crystal	symmetry	theory	result
Pu2TlK3Se6	C2/m	r2SCAN+rVV10 shifted to the HSE06 gap	theoretical optical absorption onset relative to E_g 0.05 eV; absorption threshold for vertical transitions at α = 10 μm⁻¹ 1.01 eV; α at 589 nm (direct transitions only) 14 per μm; ideal PCE at 0.5 μm absorber thickness (direct transitions only) 17.1 %
La2MgCoAl	P4/mmm	r2SCAN meta-GGA	partial DOS of La 5d states at E_F per eV and La atom 1.05; partial DOS of La 4f states at E_F per eV and La atom 0.099; partial DOS of Co 3d states at E_F per eV and Co atom 0.52; partial DOS of Al 3p states at E_F per eV and Al atom 0.74
TlIrEuH6	F-43m	r2SCAN meta-GGA	cell volume per atom 13 A^3/atom
VMn3Ag3S8	R-3m	r2SCAN meta-GGA	density ρ 4.84 g cm⁻³
C14H18CdO12S2	P-1	r2SCAN+rVV10 shifted to the HSE06 gap	refractive index n (λ → ∞) 1.77; ε_∞ 3.12; refractive index at 589 nm 1.81; Δn (long-wavelength limit) 0.351; optical birefringence at 589 nm 0.402; Abbe number 24
GaPt2Sc2	C2/c	r2SCAN meta-GGA	density of states at the Fermi level 0.56 per eV per atom
CuAg9	P4/mmm	r2SCAN meta-GGA	cell volume per atom 17 A^3/atom
KHgZnF6	P-31c	r2SCAN meta-GGA	Hg atomic magnetic moment μ(Hg) 0.24 Bohr magnetons; Zn atomic magnetic moment μ(Zn) 0.08 Bohr magnetons; F atomic magnetic moment μ(F) 0.12 Bohr magnetons
C14H18Ag2I4N2	P-1	r2SCAN+rVV10	conduction-band density-of-states effective mass 4.4 m_e; conduction-band effective DOS at room temperature 2.3e+20 cm^-3; energy offset of the second conduction band from the first 0.17 eV; hole effective mass 2.6 m_e; hole density-of-states effective mass 3.8 m_e; N_v at room temperature 1.9e+20 cm^-3
Zr12TiZn3	P4/mmm	r2SCAN meta-GGA	cell volume per atom 21 A^3/atom
Cd2AsBr	I-42d	r2SCAN+rVV10	occupation n_4p per Br atom 5.7; normalized first moment of the occupied Br 4p projected density of states about the VBM -3.31 eV
CoNi2Pt6	Fmmm	r2SCAN meta-GGA	logarithmic volume derivative of the magnetic moment 0.35; bulk modulus B 242 GPa
Os2PbO2Cl6	Immm	r2SCAN+rVV10	closest Os–O contact distance 1.85 angstrom; closest Os–Cl contact distance 2.38 angstrom; closest Pb–Cl contact distance 3.01 angstrom
USrLiBr6	P-31c	r2SCAN+U	valence-band separation E_v1 − E_v2 within the VBM spin channel 0.00 eV; magnitude of the VBM offset between spin channels 2.31 eV
Zr5O2N	C2/c	r2SCAN meta-GGA	mean Bader charge on zirconium atoms 0.98 e; mean Bader charge on oxygen atoms -1.48 e; mean Bader charge on nitrogen atoms -1.93 e
SrNi2Ga2	P4/nmm	r2SCAN meta-GGA	CIE L* 83; CIE 1976 a* coordinate 0.00; b* 8; CIELAB chroma 8